First-principles data

compound & case & theory & remark & min. Hirshfeld spin pop., single NMe2 ligand & max. Hirshfeld spin on one NMe2 ligand \\
\hline
gaseous Hf(GeH3)(NMe2)3⁻ & doublet, anion of: tris(dimethylamido)(germyl)hafnium & ωB97X-D3(BJ) & the ion is at best metastable & 0.05 & 0.10 \\